compound & symmetry & case & theory & volume change [%] \\
\hline
YSc2Al2N5 & R3m & at 1.5 GPa & DFT-PBE & -0.736 \\
rhombohedral Al4C2Ge & R3m, #160 & at 16 GPa & DFT (LDA) & -12.18 \\
tetragonal MgGaAlSe4 & I-4, #82 & at 4 GPa & DFT (r2SCAN) & -8.361 \\
rhombohedral MgTiO3 & R-3c, #167 & at 3 GPa & DFT-PBEsol & -1.458 \\
trigonal AgCuAl & P3m1, #156 & at 9 GPa & DFT (r2SCAN) & -6.347 \\
tetragonal ZnCdPbO3 & P4mm, #99 & at 1.5 GPa & r2SCAN+rVV10 & -3.928 \\
Mo3Re7 & P3m1 & at 5 GPa & DFT-PBEsol & -1.403 \\
K2NiF4-type Ca2GeO4 & - & at 15 GPa & DFT-PBEsol & -8.060 \\
hexagonal V6As5P & P-62m, #189 & at 6 GPa & DFT-PBEsol & -3.693 \\
hexagonal Li2AsCl & P-6m2, #187 & at 6 GPa & DFT-PBEsol & -13.87 \\
trigonal TiSnS4 & P-3m1, #164 & at 3 GPa & PBE+D3(BJ) & -6.398 \\
Cd2SSe & P4/mmm & at 4 GPa & DFT (LDA) & -4.161 \\
monoclinic TaNbO5 & Pm, #6 & at 4 GPa & DFT (LDA) & -1.899 \\
tetragonal La2ScFeO6 & P4/mmm, #123 & at 3 GPa & DFT-PBE & -1.761 \\
RuPBr & P-6m2 & at 1.5 GPa & rVV10 & -7.040 \\
trigonal In2GaSeS3 & P3m1, #156 & at 1.5 GPa & PBE+D3(BJ) & -3.769 \\
tetragonal ordered BaZr0.5Ti0.5O3 & P4/mmm, #123 & at 16 GPa & DFT-PBEsol & -7.651 \\
trigonal YHfZr3AlN2 & P3m1, #156 & at 10 GPa & DFT-PBEsol & -6.997 \\
tetragonal MgLaScO4 & I4mm, #107 & at 4 GPa & DFT-PBEsol & -2.728 \\
tetragonal La3Si2 & P4/mbm, #127 & at 1 GPa & DFT (LDA) & -1.456 \\
Ag2I3 & R-3c & at 4 GPa & DFT-PBE & -10.30 \\
hexagonal TiCu & P-6m2, #187 & at 2.5 GPa & DFT-PBEsol & -1.950 \\
Ga2NP & P3m1 & at 5 GPa & DFT-PBEsol & -4.042 \\
Ca2SnGeF8 & P4mm & at 3 GPa & r2SCAN+rVV10 & -6.016 \\